Q: What does LDA on r²SCAN+rVV10 geometries give for a nitrogen vacancy point defect sitting on the 180° wall between polar domains, wall plane (101̄0), in AlN with the wurtzite (B4) structure (IDB*-type inversion domain wall (zigzag), defect in the +3 charge state, areal defect density 1/93 Å⁻², flat-wall migration) (remark: not checked against measurements; uncorrected for its images' field, which can attract the wall)?
A: The Eb (wall step through the defect, easier direction) is 1.977 eV, the barrier to the wall stepping through the defect in the less favourable direction is 2.980 eV, the highest overall energy barrier for domain-wall motion past the defect in the easier direction is 3.531 eV and the largest overall uphill energy for the domain wall to get past the defect, harder of the two directions is 3.704 eV.

Task: estimate the CCSD(T)//ωB97X-D3(BJ) result for gas-phase TaHCl₂ fragmenting into TaHCl and atomic chlorine (remark: not checked against measurements; a ground state's spin is unsure).
Answer: bond dissociation energy (BDE) at 0 K 5.27 eV

Task: estimate the DFT (r2SCAN) result for hcp-Ru STGB (101̄1)[12̄10] with Hf solute (0.66 nm² per solute atom) (remark: only its sign was checked against measurements).
Answer: ΔW_sep per solute atom (Rice-Wang), as-cleaved solute site, negative for embrittlement -0.32 eV and W_sep(segregated) − W_sep(clean), as-cleaved solute position -0.08 J m⁻²

Task: estimate the DFT (r2SCAN) result for As_Si-Hᵢ in α-quartz silicon dioxide (net spin moment: 1 μB for charge +1, 0 μB for charge 0, metastable defect configuration for charge 0) (remark: one charge is never the lowest (negative U); such energies were too low in their lab check).
Answer: vertical emission energy for radiative capture of an electron by the defect in charge state +1 3.55 eV, E_abs for electron photoemission to the conduction band from q = 0 (vertical) 6.58 eV and vertical photoionization energy for hole emission from charge state +1 3.06 eV

Q: What does r²SCAN+rVV10 give for 6.25 cat.% Gd + 3.12 cat.% Ti co-doped tetragonal HfO₂ (P42/nmc) with compensating O vacancies on 1.56% of O sites (fully relaxed, single Hf₂₉Gd₂TiO₆₃ SQS)?
A: The effective coordination number (ECN) of O is 3.3 and the mean interatomic distance from O to its bonded neighbors is 2.136 angstrom.

Q: What does r²SCAN+rVV10 give for the reaction MoO2Cl2 → MoO2Cl* + Cl* (dissociative adsorption) on clean GaN(101̄0) (0.99 nm² slab cell) (remark: the saddle covers only a later part of the step; the saddle may be that of another motion)?
A: The TS distance between the Mo and N atoms that become bonded is 3.34 angstrom, the TS distance between the Cl and Ga atoms that become bonded is 2.16 angstrom, the d(Mo–Cl) at the TS (bond cleaved) is 3.61 angstrom and the minimum possible magnitude of the imaginary frequency at the saddle point is 56 1/cm.

Q: What does scalar-relativistic r²SCAN give for an isolated neutral Sb–Ta atom pair (lowest electronic state located, positive if the negative end points away from Ta)?
A: The μ(R = 1.5 Å) is -0.22 D, the μ(R = 1.6 Å) is 0.27 D, the μ(R = 1.8 Å) is 1.78 D, the μ(R = 2 Å) is 2.90 D, the μ(R = 2.2 Å) is 3.53 D and the μ(R = 2.4 Å) is 3.90 D.

Task: estimate the DFT (r2SCAN) result for a Zn atom (neighbours O at 1.96, 2.03, 2.04 and 2.07 Å; nearest metal Zn at 3.05 Å; 2.4 Å from the defect) at interstitial H (charge +1; as a hydroxyl; nearest metals Zn at 2.4 Å, Zn at 2.4 Å, Zn at 2.6 Å, Zn at 2.8 Å and Zn at 2.8 Å) in amorphous Ga-Zn oxide (Ga:Zn = 1:5) (remark: not checked against measurements; a learned potential made the glass; includes a lasting rearrangement of the glass; without the cell's charged background, about 0.2 eV higher per unit of positive charge; with the core hole its sign may differ).
Answer: initial-state Zn 1s core-level shift (CLS) from the mean Zn binding energy in the defect-free film 0.43 eV and initial-state Zn 1s core-level binding energy shift relative to the same atom in the defect-free structure 0.24 eV

Task: estimate the DFT (PBEsol) result for the band of the O-H stretch of hydrogen-bonded OH bonded to two Hf (one mode per cell) at the reacting site before the step O-H* + SiMe3Cl → O-SiMe3* + HCl on (1̄11) facet of monoclinic HfO₂ hydroxylated to 2.3 terminal and 2.3 bridging OH sites per nm² (lateral cell size 1.3 nm²) (remark: not checked against measurements; rough, from few k-points).
Answer: absolute IR intensity A per cell (E ∥ surface, both directions summed) 2500 km/mol

Task: estimate the r²SCAN molecular dynamics result for one impact of a neutral 12 eV H atom on bare Si(100)-p(2×2) surface with asymmetric dimers (incident along the normal, aimed at a point 0.1 Å from the middle of the widest gap between the top atoms, on a line that passes 2.00 Å from Si 1.4 Å below the top and 0.10 Å from Si 2.7 Å below the top, slab at 0 K) (remark: not checked against measurements; one trajectory, not a mean).
Answer: number of unhealed bond breaks in the slab 0.00

Q: What does DFT (r2SCAN) give for interstitial Fe in zinc-blende SiGe [F-43m] (an ordered alloy, net spin 3 μB at charge +1 and 2 μB at charge 0) (remark: such energies were too low in their lab check)?
A: The vertical emission energy for radiative capture of an electron by the defect in charge state +1 is 0.55 eV, the E_abs for electron photoemission to the conduction band from q = 0 (vertical) is 0.74 eV and the vertical photoionization energy for hole emission from charge state +1 is 0.22 eV.

Task: estimate the B2GP-PLYP-D3(BJ)//ωB97X-D3(BJ) result for the gas-phase ion-pair dissociation e⁻ + GeH₂Cl → GeHCl⁺ + H⁻ + e⁻ (remark: not checked against measurements).
Answer: thermodynamic threshold (T = 0 K) 10.67 eV

Task: estimate the r²SCAN+rVV10 result for Ru_4/1T-SnS₂ (monolayer) (unreacted with the surface) (remark: this method missed its lab check; rests on an intact structure that is metastable against reacting with the surface; the flat form isn't level).
Answer: energy of the heaped or upright form less the flat-lying form 1.98 eV

Q: What does harmonic transition-state theory on r²SCAN+rVV10//rev-vdW-DF2 give for the reaction Rh(EtCp)(chd)* → Rh(cyclo[CH2CHCHCHCHCH])(EtCp)* + H* on Rh(211) (chd: 1,3-cyclohexadiene) (remark: the same calculation in rev-vdW-DF2 missed its lab check on barriers; a bond is so stretched that an adsorbate may be little more than its pieces; the slab's lower magnetic state isn't used; further bonds break past the saddle)?
A: The log10(k_rev/s⁻¹) at 300 °C, per site at unit coverages is -7.0.

Task: estimate the optB88-vdW//rev-vdW-DF2 result for the reaction W((CH3)3CN)(N(CH3)2)2* → W((CH3)3CN)(N(CH3)2)* + N(CH3)2* on Si-terminated tetragonal WSi2(112) (remark: the same calculation in rev-vdW-DF2 missed its lab check; the barrier may be too low, as DFT didn't follow the whole path).
Answer: barrier height from the adsorbed reactant to the transition state 0.13 eV

Task: estimate the r²SCAN+rVV10 result for the reaction H(g) + SiH2Cl* → SiH2* + HCl(g) (abstraction by a radical) at a surface C atom on otherwise H-covered 4H-SiC(000-1) (a neighbouring C bears H, 0.98 nm² cell) (remark: charges from the smooth valence density).
Answer: AIM charge of the reacting Si atom in the transition structure 2.36 e, AIM charge of the reacting Cl atom in the transition structure -0.53 e and AIM charge of the reacting H atom in the transition structure 0.08 e

Task: estimate the ωB97M-V//ωB97X-D3(BJ) result for the gas-phase dissociation Si(OH)2(OMe)2⁺ → Si(OH)2(OMe)⁺ + OCH3 (remark: not checked against measurements).
Answer: ΔE_diss(0 K) 1.90 eV

Task: estimate the rev-vdW-DF2 result for SiCH₃ adsorbed on the Cu (111) facet.
Answer: nearest-neighbour Si_ads–Cu_surf distance 2.26 angstrom, intra-adsorbate C–H bond length 1.10 angstrom and intra-adsorbate C–Si bond length 1.88 angstrom

Q: What does DFT (r2SCAN) give for an O atom (bonded to 1 In, 2 Ga and 1 Zn; 3.18 Å from the defect) at an O vacancy holding one H (charge +1; as H on metal; the missing O was bonded to 2 In, 1 Ga and 1 Zn; nearest metals Zn at 1.8 Å, In at 2.0 Å, In at 2.1 Å, Ga at 2.8 Å and Ga at 3.5 Å) in a-InGaZnO (In:Ga:Zn = 3:1:2) (remark: such values missed their lab check; a learned potential made the glass; the sign means little, as η is near 1)?
A: The nuclear quadrupole coupling constant C_Q of ¹⁷O is 3.79 MHz and the electric field gradient asymmetry parameter is 0.96.

Task: estimate the ωB97M-V//r²SCAN+rVV10 result for the reaction O-H* + Zr(NMe2)4 → O-Zr(NMe2)3* + HNMe2 (first ligand exchange) on hydroxylated monoclinic ZrO₂(001) surface with a bridging OH density of 7.5 nm⁻² (1.07 nm² slab cell) (remark: not checked against measurements; includes a rearrangement after desorption; other bonds change too).
Answer: energy needed to release the adsorbed product into the gas phase 0.01 eV

Q: What does DFT (r2SCAN) give for Ru on Cu's site in Cu2O [Pn-3m]?
A: The dNN(Ru–O) at q = +1 is 1.97 angstrom, the ruthenium displacement from the lattice site in the +1 charge state is 0.00 angstrom, the dNN(Ru–O) at q = 0 is 1.99 angstrom, the ruthenium displacement from the lattice site in the 0 charge state is 0.00 angstrom, the dNN(Ru–O) at q = -1 is 1.99 angstrom and the ruthenium displacement from the lattice site in the -1 charge state is 0.03 angstrom.

Task: estimate the PBE0-D3(BJ)//ωB97X-D3(BJ) result for the gas-phase dissociative ionization e⁻ + MeNHNH2 → CH3NNH2⁺ + H + 2 e⁻ (parent molecule: methylhydrazine).
Answer: thermodynamic threshold (T = 0 K) 10.23 eV

Task: estimate the HISS result for a Ga dangling bond (backed by three N) near the interface of Si3N4 on the polar faces of Al0.25Ga0.75N (0.6 Å into the Al0.25Ga0.75N from interface 1, the metal face, (0001), of Al0.25Ga0.75N against Si3N4, total charge 0, reaction: Ga-H + HF → Ga-F + H2) (remark: one path at one site in one model; the bonds that change differ from those named; a doubtful saddle; no saddle lies above both ends; not checked against measurements).
Answer: transition-state energy relative to the isolated neutral passivated site and gas-phase HF 2.03 eV

Q: What does hybrid DFT (HSE06) give for wz-GaN:Ca,Sn with 8.33% Ca and 8.33% Sn as percentages of all cation sites (fully relaxed, single Ga₄₀Ca₄Sn₄N₄₈ SQS) (remark: not checked against measurements)?
A: The basal-plane static dielectric constant at fixed strain is 9.89 and the ε33^S (static) is 11.50.

Q: What does CCSD(T)//ωB97X-D3(BJ) give for the gas-phase ion-pair formation e⁻ + GeF2Br2 → GeFBr2⁺ + F⁻ + e⁻ (remark: not checked against measurements)?
A: The thermodynamic threshold (T = 0 K) is 10.33 eV.

Q: What does r²SCAN+rVV10 give for layered hexagonal (held flat) AlN with Zn on 18.8% of the cation sites and compensating vacancies on 6.25% of the N sites (stress-free, one quasi-random Al39Zn9N45 cell) (remark: not checked against measurements)?
A: The energy relative to the wurtzite phase is 167.5 meV per formula unit.

Task: estimate the harmonic transition-state theory on rev-vdW-DF2 result for the elementary step MoNF₂* → MoF₂* + N* over Mo/N-terminated β-Mo₂N(001) (remark: this method missed its lab check on barriers; the saddle has no imaginary mode on a rigid slab; the barrier may be too low, as DFT didn't follow the whole path).
Answer: log10 of the forward rate constant in s⁻¹ at 200 °C 0.9, log10 of the forward rate constant in s⁻¹ at 300 °C 3.1, log10 of the forward rate constant in s⁻¹ at 400 °C 4.6 and log10(k_rev/s⁻¹) at 300 °C, per site at unit coverages 2.5

Q: What does DFT (r2SCAN) give for β-Ga₂O₃ (C2/m) with substitutional Sn_Ga at a concentration of 1.6×10²¹ cm⁻³ (4.17% of Ga sites) (periodic array of neutral dopants, site beside 6 O, at the undoped r2SCAN lattice, site symmetry m) (remark: not checked against measurements)?
A: The lattice strain along a if the cell were freed is 0.776 %, the lattice strain along b if the cell were freed is 0.672 %, the lattice strain normal to a and b if the cell were freed is 0.593 %, the lattice strain Δa/a0 normalised by the number of dopant atoms per unit volume is 4.29 Å³ and the calculated lattice-strain contribution to the doping-induced band gap change is -0.163 eV.

Q: What does r²SCAN+rVV10 give for the reaction Ga-O + H2O → Ga-OH + H-O of one molecule with one Ga-O bond in amorphous Ga2O3 (at one 1.84 Å bond picked as typical, with the attacked Ga bonded to 5 O, and the leaving O to 3 Ga at angles of 99° and 129° to the bond) (remark: a learned potential made the glass; the attacked bond doesn't fully break)?
A: The calculated gamma-point energy gap of the simulation cell at the TS geometry is 2.40 eV and the calculated HOMO–LUMO gap of the product cell at Γ is 2.44 eV.

Q: What does HSE06 on r²SCAN geometries give for a Zn atom (neighbours O at 1.93, 1.98, 2.17 and 2.37 Å; H at 1.70 Å; nearest metal Zn at 2.61 Å; 1.7 Å from the defect) at an O vacancy holding one H (charge +1; as H on metal; the missing O was bonded to 1 In, 1 Ga and 2 Zn; nearest metals Zn at 1.9 Å, Zn at 2.0 Å, Ga at 2.9 Å, Ga at 3.0 Å and In at 3.7 Å) in a-InGaZnO (In:Ga:Zn = 4:2:3) (remark: such values missed their lab check; a learned potential made the glass; includes a lasting rearrangement of the glass; the sign means little, as η is near 1)?
A: The ⁶⁷Zn quadrupole coupling constant (C_Q) is -18.6 MHz and the electric field gradient asymmetry parameter is 0.97.

Q: What does RPBE//rev-vdW-DF2 give for CH₂CHCH(CH₂)O* dissociation to CH₂CH(O)CHCH* + H* at the (110) surface of molybdenum?
A: The barrier height from the adsorbed reactant to the transition state is 0.43 eV.

Task: estimate the rev-vdW-DF2 result for the band of the O-H stretch of weakly hydrogen-bonded OH bonded to two Al (the lower in wavenumber of 2 such; one mode per cell) at the reacting site after the step O-H* + MoOCl4 → O-MoOCl3* + HCl on hydroxylated α-Al₂O₃(0001) slab bearing 15.3 bridging OH per square nanometer of surface (lateral cell size 1.4 nm²) (remark: such values missed their lab check in r2SCAN+rVV10; the product may have lower forms).
Answer: harmonic normal-mode frequency 3440 1/cm